DFT results

According to r2SCAN, MgRh2Si [Fm-3m] has a G of 91.5 GPa, a Young's modulus of 238 GPa, a Poisson ratio of 0.30, a volumetric mass density of 8.14 g cm⁻³, a modulus of hydrostatic compression of 201 GPa and a universal anisotropy index (5G_V/GR + KV/KR − 6) of 0.04.
At the r2SCAN level, Sr2In3Ge [Pmm2] shows a plasma energy of 3.27 eV, a vF,rms of 5.92 ×10⁵ m/s, a ρ0 × λ of 28.6 ×10⁻¹⁶ Ω m², a minimum unscreened plasma frequency of 2.77 eV, a maximum plasma energy ħω_p of 3.56 eV and a ρ0λ along the best axis of 25.1 ×10⁻¹⁶ Ω m².
At the r2SCAN level, Mg4TiZn5 [P4/mmm] shows a real part of the relative permittivity at 633 nm of -16 and a dielectric loss factor ε″ at 633 nm wavelength of 31.
At the r2SCAN level, Ag8GaAl4 [Amm2] shows a plasma energy of 5.78 eV, a vF,rms of 9.10 ×10⁵ m/s, a ρ0 × λ of 14.0 ×10⁻¹⁶ Ω m², a minimum unscreened plasma frequency of 4.58 eV, a maximum plasma energy ħω_p of 6.56 eV and a ρ0λ along the best axis of 11.3 ×10⁻¹⁶ Ω m².
At the r2SCAN level, Ti6SnN [R-3m] shows a σ_abs/V for a small spherical nanoparticle in water at λ = 400–700 nm of 15 μm²/μm³ and a σ_abs/V for a small spherical nanoparticle in water at λ = 700–1350 nm of 3.9 μm²/μm³.
According to r2SCAN, gamma-CuBr has a mean Bader charge on copper atoms of 0.53 e and a mean Bader charge on bromine atoms of -0.53 e.
At the r²SCAN+rVV10 level, BaCaPCl [R3m] shows an average volume of barium atoms by Bader partitioning of 28.4 Å^3, an average volume of calcium atoms by Bader partitioning of 15.2 Å^3, an average volume of phosphorus atoms by Bader partitioning of 40.1 Å^3 and an average volume of chlorine atoms by Bader partitioning of 35.5 Å^3.
At the r2SCAN level, Ti4AgAl5 [P4/mmm] shows a bulk elastic modulus of 120 GPa.
At the r2SCAN level, Zr2RhPt [Amm2] shows a reflectance at 450 nm of 51 %, a reflectance at 550 nm of 53 %, a reflectance at 633 nm of 54 % and a reflectance at 650 nm of 54 %.
At the r2SCAN level, NiAu6Zn12 [R-3m] shows a density of states at the Fermi energy of 0.27 per eV per atom.
According to r2SCAN, InGaTeO6 [P-31c] has an In 5s electron count per atom (filled states) of 0.5, a mean energy of the filled indium 5s states measured from the valence band edge of -5.11 eV, an In 5p electron count per atom (filled states) of 0.7, a mean energy of the filled indium 5p states measured from the valence band edge of -3.45 eV, a Ga 4s electron count per atom (filled states) of 0.5 and a mean energy of the filled gallium 4s states measured from the valence band edge of -5.59 eV.
According to r2SCAN, Mn2RuPt9 [P4/mmm] has a magnetic moment of 1.14 Bohr magnetons per atom.
According to r2SCAN, LuRhAl [Pnma] has a Lu 5d electron count per atom (filled states) of 2.0, a centroid of the occupied Lu 5d PDOS (EF = 0) of -2.71 eV, a Lu 4f electron count per atom (filled states) of 14, a centroid of the occupied Lu 4f PDOS (EF = 0) of -4.75 eV, a Rh 4d electron count per atom (filled states) of 8.5 and a centroid of the occupied Rh 4d PDOS (EF = 0) of -2.75 eV.
At the r2SCAN level, Pd8Bi2P [Immm] shows a reflectance at 450 nm of 46 %, a reflectance at 550 nm of 55 %, a reflectance at 633 nm of 58 % and a reflectance at 650 nm of 59 %.
At the r2SCAN level, PdPt2Al2 [P4/mbm] shows a ρλ along the worst axis of 19.3 ×10⁻¹⁶ Ω m².
At the HSE06 level, Ge2SeI2 [R-3m] shows a computed band gap Eg of 1.45 eV.
According to r2SCAN, NaAcAu2P2 [P-3m1] has a NN Au–P separation of 2.51 angstrom, a NN Na–Au separation of 3.13 angstrom and a NN Ac–P separation of 3.20 angstrom.
According to r2SCAN, V6GaSi [Pm-3] has a magnetic moment of 0.29 Bohr magnetons per atom.
According to r2SCAN, SrMg5In2 [Immm] has a real part of the relative permittivity at 633 nm of -11 and a dielectric loss factor ε″ at 633 nm wavelength of 29.
At the r2SCAN level, ordered TiIn0.75Al0.25 [P4/mmm] (remark: metallic, and in good metals electrons carry most of the heat) shows a Pugh's ductility index (B/G) of 1.59, a longitudinal wave velocity of 5.43 km s⁻¹, a shear wave velocity of 3.18 km s⁻¹, an average sound velocity of 3.53 km s⁻¹, a Debye characteristic temperature of 398 K and a minimum lattice thermal conductivity κ_min of 0.94 W/(m K).
At the r2SCAN level, YPdAl2 [Cmcm] shows a bulk elastic modulus of 95 GPa.
According to r²SCAN+rVV10, Ac4SbBr5 [C2/m] has a partial DOS of Ac 6d states at EF per eV and Ac atom of 0.56, a partial DOS of Ac 5f states at EF per eV and Ac atom of 0.062, a partial DOS of Sb 5s states at EF per eV and Sb atom of 0.008, a partial DOS of Sb 5p states at EF per eV and Sb atom of 0.027 and a partial DOS of Br 4p states at EF per eV and Br atom of 0.034.
At the r²SCAN+rVV10 level, AlTeBr [C2/m] shows a computed smallest same-k valence-to-conduction gap with SOC of 2.59 eV.
According to r2SCAN, MnNi4 [I4/m] has a plasma energy of 5.51 eV, a vF,rms of 4.24 ×10⁵ m/s, a ρ0 × λ of 9.86 ×10⁻¹⁶ Ω m², a minimum unscreened plasma frequency of 5.46 eV, a maximum plasma energy ħω_p of 5.60 eV and a ρ0λ along the best axis of 8.44 ×10⁻¹⁶ Ω m².